DD-r²SCAN run on α-quartz SiO2 (space group P3221), Zr on Si's site next to Zr on Si's site, net spin 0 μB at charge 0 and 1 μB at charge -1, in a metastable form at charge -1 (remark: the same atoms are lower as another defect; the pair isn't bound at some charges; one vibration describes it poorly; such values missed their lab check) finished: electron–phonon coupling strength (Huang–Rhys factor) in charge state 0, from the geometry of charge state -1 = 85, energy of the effective phonon mode at charge 0, 1D configuration coordinate for the 0/-1 transition = 14 meV, electron–phonon coupling strength (Huang–Rhys factor) in charge state -1, from the geometry of charge state 0 = 66, energy of the effective phonon mode at charge -1, 1D configuration coordinate for the 0/-1 transition = 18 meV, luminescence band width at 0 K for capture of a hole by the defect with charge -1 = 0.54 eV